gas-phase dissociative electron attachment e⁻ + SiH(NMe2) → SiH⁻ + NMe2 | PBE0-D3(BJ)//ωB97X-D3(BJ) (remark: not checked against measurements) | thermochemical threshold energy at 0 K: 2.59 eV
gas-phase dissociative electron attachment e⁻ + AlH2(SiMe3) → AlH2 + SiMe3⁻ | CCSD(T)//ωB97X-D3(BJ) (remark: not checked against measurements) | thermochemical threshold energy at 0 K: 2.04 eV
gas-phase dissociative ionization e⁻ + GaMe2Cl → GaMeCl⁺ + CH3 + 2 e⁻ | PBE0-D3(BJ)//ωB97X-D3(BJ) (remark: not checked against measurements) | thermochemical threshold energy at 0 K: 10.09 eV
AlI + Br⁻ channel of DEA to gaseous AlBrI | B2GP-PLYP-D3(BJ)//ωB97X-D3(BJ) (remark: not checked against measurements) | thermochemical threshold energy at 0 K: -0.81 eV